Within transition-state theory on HSE06-D3(BJ)//r²SCAN+rVV10, the reaction SiH2Cl* → SiHCl* + H* (decomposition of an adsorbed fragment; the group's H moves to a surface Si atom that is three or more bonds from its site, and its Si atom bonds to a surface Si atom that is two bonds from its site) at the two atoms of one dimer (Si-SiH2Cl and Si-Cl) on otherwise clean Si(001)-2×1 with its in-plane lattice constant strained by +3.0% (2.51 nm² cell) (remark: r2SCAN+rVV10 missed its lab check on barriers; a bare dimer is flat rather than buckled in some state; a lower path may exist; on this stretched face a flat dimer may be lower; the reference surface relaxed to a lower form) is found to have a log k (base 10, s⁻¹), 400 °C of 1.8, a log k (base 10, s⁻¹), 600 °C of 4.4, a log k (base 10, s⁻¹), 800 °C of 6.0 and a log k (base 10, s⁻¹), 1000 °C of 7.2.
Within transition-state theory on r²SCAN+rVV10, the reaction O-H* + O-Mn(EtCp)* → (O)2Mn* + EtCpH (later ligand exchange; following O-H* + Mn(EtCp)2 → O-Mn(EtCp)* + EtCpH; the grafted Mn is bonded to one O and one OH of the surface) on a-SiO2 surface, OH coverage 4.1 nm⁻² (1.45 nm² cell) (remark: this method missed its lab check on barriers; one patch of a glass that a learned potential made; the products lie above the transition state; the reference surface isn't in its lowest form) is found to have a log10 kIS→TS (k in s⁻¹, IS = start of the path) at 100 °C of 8.9, a log10 kIS→TS (k in s⁻¹, IS = start of the path) at 200 °C of 9.6, a log10 kIS→TS (k in s⁻¹, IS = start of the path) at 300 °C of 10.0 and a log10 kIS→TS (k in s⁻¹, IS = start of the path) at 400 °C of 10.3.
The etch step (*N)2(*NH)SiF + HF(g) → (*N)2SiF2···*NH2 (HF adding across the Si-N back bond (to *NH)) on β-Si3N4(0001) with surface group densities of 6.0 nm⁻² for OH and 6.0 nm⁻² for NH (1.50 nm² cell) was studied in transition-state theory on rev-vdW-DF2//r²SCAN+rVV10 (remark: r2SCAN+rVV10 missed its lab check on barriers; the surface is metastable, as it has a lower form), where its log base 10 of the per-second reaction rate constant of the adsorbed species at 25 °C equals -9.5, its log base 10 of the per-second reaction rate constant of the adsorbed species at 250 °C equals -0.1 and its log base 10 of the per-second reaction rate constant of the adsorbed species at 600 °C equals 4.8.
The reaction O-H* + AlHMe2 → O-AlMe2* + H2 (first ligand exchange) on hydroxylated α-phase Al2O3(0001) at 15.3 bridging OH per nm² (1.37 nm² cell) was studied in transition-state theory on rev-vdW-DF2//r²SCAN+rVV10 (remark: r2SCAN+rVV10 missed its lab check on barriers; a higher saddle may lie on the way; other bonds change too), where its base-10 log of the elementary-step rate constant, in s⁻¹, from the adsorbed initial state at 100 °C equals 8.6, its base-10 log of the elementary-step rate constant, in s⁻¹, from the adsorbed initial state at 200 °C equals 9.4, its base-10 log of the elementary-step rate constant, in s⁻¹, from the adsorbed initial state at 300 °C equals 10.0 and its base-10 log of the elementary-step rate constant, in s⁻¹, from the adsorbed initial state at 400 °C equals 10.4.
The reaction O-H* + SiH3Me → O-SiH2Me* + H2 (first ligand exchange) on hydroxylated m-HfO2(-111) with 2.3 terminal and 2.3 bridging OH per nm² (1.31 nm² cell) was studied in transition-state theory on rev-vdW-DF2//r²SCAN+rVV10 (remark: r2SCAN+rVV10 missed its lab check on barriers), where its base-10 log of the elementary-step rate constant, in s⁻¹, from the adsorbed initial state at 300 °C equals 6.2 and its base-10 log of the elementary-step rate constant, in s⁻¹, from the adsorbed initial state at 400 °C equals 7.1.